DFT results

Q: What does r2SCAN meta-GGA give for LaNbO<sub>6</sub>Ti in Cc?
A: The formation energy from the elements is -3.38 eV/atom.

Q: What does r2SCAN meta-GGA give for AsTeTh in P4/nmm?
A: The formation energy from the elements is -1.36 eV/atom.

Task: estimate the r2SCAN+rVV10 result for Sc2PCl2 in R-3m.
Answer: formation energy from the elements -2.16 eV/atom

Task: estimate the r2SCANh result for P<sub>2</sub>SeZn<sub>4</sub> in R-3m.
Answer: formation energy from the elements -0.35 eV/atom